First-principles data

At the r²SCAN level, an O atom (bonded to 2 In and 1 Ga at 1.84 to 2.06 Å) in amorphous In-Ga-Zn oxide (In:Ga:Zn = 1:1:2) (defect-free, quenched sample 2) (remark: such values missed their lab check; a learned potential made the glass) shows a nuclear quadrupole coupling constant C_Q of ¹⁷O of 6.29 MHz and an asymmetry parameter η of the electric field gradient tensor of 0.52.
According to r²SCAN, an O atom (bonded to 2 In and 1 Ga; 3.56 Å from the defect) at an O vacancy (charge +2; the missing O was bonded to 2 In, 1 Ga and 1 Zn; nearest metals Ga at 2.1 Å, Zn at 2.4 Å, In at 2.4 Å, In at 2.6 Å and Ga at 3.2 Å) in a-InGaZnO (In:Ga:Zn = 2:1:2) (remark: such values missed their lab check; a learned potential made the glass) has a nuclear quadrupole coupling constant C_Q of ¹⁷O of 6.21 MHz and an asymmetry parameter η of the electric field gradient tensor of 0.57.